Calculated properties

* uncomplexed titanium point defect in HfO2 with μ(O) at −2.8 eV relative to its reference: our DFT code (r2SCAN, Freysoldt) (remark: Fermi level 2 eV below the conduction edge) formation energy 0.229 eV
* Ir/Si(110): DFT-PBEsol ideal work of separation 6.64 J m-2, pinning factor S 0.10
* SnIn3Br5 [P-1]: r2SCAN+rVV10 calculated density 4.90 g/cm³, energy relative to the most stable decomposition products 37 meV per atom, cohesion energy 2.83 eV/atom
* CdTlAsS3 [Cmce]: r2SCAN+rVV10 calculated density 5.43 g/cm³, energy relative to the most stable decomposition products -2 meV per atom, cohesion energy 3.14 eV/atom
* GaInHgS4 [I-4]: r2SCAN+rVV10 calculated density 5.16 g/cm³, energy relative to the most stable decomposition products 26 meV per atom, cohesion energy 3.31 eV/atom
* Ca5S3Cl4 [C2/m]: DFT (r2SCAN) magnetization M 0.00 μB/atom
* Cu2BeSiS4 [Pnma]: hybrid DFT (HSE06) calculated electronic band gap 2.74 eV
* delafossite AgLuO2: r2SCAN+rVV10 calculated density 8.48 g/cm³, energy relative to the most stable decomposition products 10 meV per atom, cohesion energy 5.86 eV/atom
* LiYSi [P-62m], (11-21) surface: r2SCAN+rVV10 surface energy γ 1.33 J m-2
* Ir3Au/Ru/Rh(111) at +1% strain: RPBE lowest ΔE for place exchange with the second layer 0.11 eV, height of OH above the scaling line 0.11 eV, dissolution potential U_diss 1.23 V
* Co2CaGe2 [I4/mmm], NM calculation: DFT-PBE enthalpy of formation -0.47 eV/atom
* HF/TFA (160 °C, 1500 Pa): B3LYP-D3(BJ) saddle energies with OrbMol vibrations in Eyring rates (remark: the pressure is the additive's, beside 1,000 Pa of HF) fraction of the nitride etch rate due to the additive 0.99, log₁₀[ER_nitride/(nm/min)] -1.17, log10 selectivity towards nitride 6.76
* Pt6Zr7Y3 [P-62m]: DFT (r2SCAN) volume 20.9 Å3/atom
* Rh3Ru/Ru(0001) under +2% strain: our DFT code (PBE) d-band centre position Ed -2.05 eV, lowest ΔE for place exchange with the second layer 0.46 eV, height of OH above the scaling line -0.02 eV, overpotential for ORR 1.53 V
* 3% GaN-alloyed AlN grown at T = 1100 °C and anion share 1 with doping levels of 10^15.8 cm⁻³ (Mg) and 10^19 cm⁻³ (In): VASP (PBEsol with hybrid band edges) acceptor transition level relative to the VBM 1.20 eV
* inverse perovskite PbBa3O: DFT-PBE magnetization M 0.00 μB/atom